Calculated properties

Crystal & Symmetry & Functional & Result \\
\hline
Th3Au2Si4 & C2/m & DFT-r2SCAN & field gradient Vzz (Au) 7.43 ×10²¹ V/m²; field gradient's asymmetry (Au) 0.69; quadrupole coupling size (Au) 98.2 MHz; highest NQR line (Au) 52.9 MHz \\
Ba3Ir4Ge16 & I4/mmm & DFT-r2SCAN & field gradient Vzz (Ir) 10.6 ×10²¹ V/m²; field gradient's asymmetry (Ir) 0.54; quadrupole coupling size (Ir) 209 MHz; highest NQR line (Ir) 110 MHz \\
CsHgInBr4 & C2/m & r2SCAN+rVV10 & field gradient Vzz (Hg) -3.03 ×10²¹ V/m²; field gradient's asymmetry (Hg) 0.89 \\
Ca2Ni2Ir & C2/c & DFT-r2SCAN & field gradient Vzz (Ir) -10.3 ×10²¹ V/m²; field gradient's asymmetry (Ir) 0.36; quadrupole coupling size (Ir) 202 MHz; highest NQR line (Ir) 103 MHz \\
Ca2AuGe2 & C2/m & DFT-r2SCAN & field gradient Vzz (Au) 29.7 ×10²¹ V/m²; field gradient's asymmetry (Au) 0.15; quadrupole coupling size (Au) 393 MHz; highest NQR line (Au) 197 MHz \\
AuSn2 & Pbca & DFT-r2SCAN & field gradient Vzz (Au) 13.8 ×10²¹ V/m²; field gradient's asymmetry (Au) 0.32; quadrupole coupling size (Au) 183 MHz; highest NQR line (Au) 93.2 MHz \\
Cr2IrC & R3m & DFT-r2SCAN & field gradient Vzz (Ir) -8.56 ×10²¹ V/m²; field gradient's asymmetry (Ir) 0.01; quadrupole coupling size (Ir) 169 MHz; highest NQR line (Ir) 84.4 MHz \\
CaAu2 & P63/mmc & DFT-r2SCAN & field gradient Vzz (Au) 18.9 ×10²¹ V/m²; field gradient's asymmetry (Au) 0.00; quadrupole coupling size (Au) 250 MHz; highest NQR line (Au) 125 MHz \\
Tl2HgCl3F & Immm & r2SCAN+rVV10 & field gradient Vzz (Hg) -6.37 ×10²¹ V/m²; field gradient's asymmetry (Hg) 0.44; quadrupole coupling size (Hg) 59.6 MHz; highest NQR line (Hg) 30.7 MHz \\
K3NpSb3Se8 & R-3m & r2SCAN+rVV10 & field gradient Vzz (K) -1.45 ×10²¹ V/m²; field gradient's asymmetry (K) 0.35; quadrupole coupling size (K) 2.11 MHz; highest NQR line (K) 1.08 MHz; field gradient Vzz (Sb) 2.61 ×10²¹ V/m²; field gradient's asymmetry (Sb) 0.99 \\
ZrPd2Au & I4/mmm & DFT-r2SCAN & field gradient Vzz (Au) -24.4 ×10²¹ V/m²; field gradient's asymmetry (Au) 0.00; quadrupole coupling size (Au) 322 MHz; highest NQR line (Au) 161 MHz \\
LaPd2PtSi & P4mm & DFT-r2SCAN & field gradient Vzz (La) 1.97 ×10²¹ V/m²; quadrupole coupling size (La) 9.82 MHz; highest NQR line (La) 2.10 MHz; field gradient's asymmetry (Pd) 0.38 \\
Ca3Ir4Sn4 & I-43m & DFT-r2SCAN & field gradient Vzz (Ir) -7.22 ×10²¹ V/m²; field gradient's asymmetry (Ir) 0.00 \\
SrCaLa2Ir & P4/mmm & DFT-r2SCAN & field gradient Vzz (Ir) -37.2 ×10²¹ V/m²; field gradient's asymmetry (Ir) 0.00; quadrupole coupling size (Ir) 733 MHz; highest NQR line (Ir) 367 MHz \\
BaPt2ZnIn & I-4m2 & DFT-r2SCAN & field gradient Vzz (Pt) -17.7 ×10²¹ V/m²; field gradient's asymmetry (Pt) 0.32 \\
Mg2PtCu3 & R-3m & DFT-r2SCAN & field gradient Vzz (Pt) -31.4 ×10²¹ V/m²; field gradient's asymmetry (Pt) 0.00 \\
YIrGe & P-62m & DFT-r2SCAN & field gradient Vzz (Y) -0.65 ×10²¹ V/m²; field gradient Vzz (Ir) 11.7 ×10²¹ V/m²; field gradient's asymmetry (Ir) 0.11; quadrupole coupling size (Ir) 231 MHz; highest NQR line (Ir) 116 MHz \\
Hf2Ir5Sn & Pbam & DFT-r2SCAN & field gradient Vzz (Hf) -7.12 ×10²¹ V/m²; quadrupole coupling size (Hf) 580 MHz; highest NQR line (Hf) 123 MHz \\
LaPtIn3 & I4mm & DFT-r2SCAN & field gradient Vzz (Pt) -2.41 ×10²¹ V/m²; field gradient's asymmetry (Pt) 0.00 \\
Sr2Ir2Al & C2/c & DFT-r2SCAN & field gradient Vzz (Ir) -29.9 ×10²¹ V/m²; field gradient's asymmetry (Ir) 0.26 \\
Fe6NiPt12 & R-3 & DFT-r2SCAN & field gradient Vzz (Ni) -1.20 ×10²¹ V/m²; quadrupole coupling size (Ni) 4.71 MHz; highest NQR line (Ni) 2.35 MHz \\
AuGa & Cmcm & DFT-r2SCAN & field gradient Vzz (Au) 25.9 ×10²¹ V/m²; field gradient's asymmetry (Au) 0.51; quadrupole coupling size (Au) 343 MHz; highest NQR line (Au) 179 MHz \\
MgAuF6 & C2/c & DFT-r2SCAN & field gradient Vzz (Au) -29.6 ×10²¹ V/m²; field gradient's asymmetry (Au) 0.03 \\
TaFeRuPt & Pmmm & DFT-r2SCAN & field gradient Vzz (Pt) 11.3 ×10²¹ V/m²; field gradient's asymmetry (Pt) 0.41 \\